Crystal & Space group & Method & Remark & Mixing energy relative to SrAg$_5$ and SrCu$_5$ in the F-43m structure [meV atom⁻¹] \\
\hline
SrCu2Ag3 & R3m & PBEsol+D3(BJ) & doubtful: the cell and its end members may not have kept one structure & 97.89 \\